bare Cu(111), reaction HfCp(NMe2)3 → C11H22HfN3* + H* (by C-H scission; HfCp(NMe2)3 = (cyclopentadienyl)tris(dimethylamido)hafnium) at a full inhibitor layer of 1,2,4-triazole (bound by triazole → C2H2N3* + ½ H2; 5.4 per nm²), 1.48 nm² cell by r2SCAN+rVV10 (remark: an unconfirmed saddle; the inhibitors move aside, over an unknown barrier) -> transition-state Bader charge of the reacting Cu atom 0.06 e, transition-state Bader charge of the reacting C atom 0.58 e, transition-state Bader charge of the reacting H atom -0.17 e